Sc₃InO₂(011) slab [Pmmn, No. 59] / DFT-r2SCAN (remark: perhaps lowered by a distortion) / surface energy per unit area 1.21 J/m²
Ca2Ga2O5 [Ima2], (010) surface / RPBE (remark: on (010), C next to Ga, H to Ga and O) / Ea(CH₄(g) dissociative adsorption, RPBE) 1.298 eV / RPBE transition-state energy for CH₄ dissociation 1.30 eV
BiNi₂ScO₆ [R3, No. 146] / DFT-r2SCAN / volumetric mass density 6.89 g/cm3 / E_compound − E_competing phases 59 meV atom⁻¹ / E_coh 5.03 eV/atom
LiBi₃S₅ [C2/m, No. 12] / DFT-r2SCAN / volume per atom 24.4 Å3/atom